1. MgAu3Zn2 (Cmmm): r²SCAN occupation n_5d per Au atom 9.8, normalized first moment of the occupied Au 5d projected density of states about EF -5.12 eV, occupation n_3d per Zn atom 10, normalized first moment of the occupied Zn 3d projected density of states about EF -7.88 eV
2. CrKSnTe₃ (P2₁/m, monoclinic): r2SCAN+rVV10 occupation n_5p per Sn atom 2.1, occupation n_5s per Te atom 1.8, centre of gravity of the occupied Te 5s states with respect to the top of the valence band -11.18 eV, occupation n_5p per Te atom 4.6, centre of gravity of the occupied Te 5p states with respect to the top of the valence band -2.62 eV